{"formula": "HfZrTi2O8", "sg": "C222", "case": "-1% biaxial strain in the (100) plane", "xc": "r²SCAN", "volume [Å³ per atom]": 12.7}